Relaxed structures from a DFT study of the reaction Si3H8* → SiH3SiH2* + SiH3* on Ru/Si-terminated CsCl-type RuSi(110) precovered with 6.2 CO per nm²

They can include metastable forms and reference structures, such as a clean host or a free molecule. Learned potentials proposed many of the starting structures, and made any amorphous part.

A slab (C6O6Ru32Si32), relaxed in rev-vdW-DF2 with the first 32 atoms held:
76
Lattice="10.1525 0 0 -3.3842 9.5719 0 0 0 25" pbc="T T F"
Ru 0.846 1.196 6
Si 3.384 1.196 6
Ru 5.922 1.196 6
Si 8.46 1.196 6
Si 0 3.59 6
Ru 2.538 3.59 6
Si 5.076 3.59 6
Ru 7.614 3.59 6
Ru -0.846 5.982 6
Si 1.692 5.982 6
Ru 4.23 5.982 6
Si 6.768 5.982 6
Si -1.692 8.375 6
Ru 0.846 8.375 6
Si 3.384 8.375 6
Ru 5.922 8.375 6
Si 0 0 8.072
Ru 2.538 0 8.072
Si 5.076 0 8.072
Ru 7.614 0 8.072
Ru -0.846 2.393 8.072
Si 1.692 2.393 8.072
Ru 4.23 2.393 8.072
Si 6.768 2.393 8.072
Si -1.692 4.786 8.072
Ru 0.846 4.786 8.072
Si 3.384 4.786 8.072
Ru 5.922 4.786 8.072
Ru -2.538 7.179 8.072
Si 0 7.179 8.072
Ru 2.538 7.179 8.072
Si 5.076 7.179 8.072
Ru 2.613 3.539 10.135
Ru -0.891 6.019 10.118
Si 1.691 5.98 10.133
Ru 4.28 5.951 10.118
Ru 0.776 8.432 10.134
Ru 0.821 1.221 10.167
Si 3.387 1.2 10.157
Ru 5.95 1.176 10.167
Si 8.46 1.196 10.162
Si 0.019 3.623 10.159
Si 5.087 3.591 10.167
Ru 7.62 3.588 10.174
Si 6.771 5.987 10.159
Si 3.363 8.341 10.16
Si -1.697 8.384 10.167
Ru 5.919 8.382 10.175
Ru 0.898 4.79 12.075
Ru 2.478 7.162 12.074
Si -0.011 0.036 12.196
Si 1.688 2.439 12.2
Si 6.782 2.358 12.198
Si -1.619 4.828 12.197
Si 4.997 7.138 12.198
Si 1.693 9.527 12.198
Ru 2.481 0.061 12.316
Ru 4.307 2.364 12.316
Ru 9.267 2.442 12.348
Si 3.367 4.83 12.313
Ru 5.897 4.83 12.303
Si 0.017 7.128 12.317
Ru -2.489 7.165 12.303
Ru 4.26 9.512 12.348
C -0.72 2.487 14.236
C 4.176 2.471 14.213
C 6.198 4.641 14.178
C 7.355 7.355 14.176
C -0.771 9.518 14.213
C 4.1 9.467 14.236
O 6.407 4.519 15.306
O 7.145 7.485 15.303
O -0.617 2.521 15.385
O 4.092 2.553 15.36
O -0.68 9.439 15.36
O 4 9.431 15.385
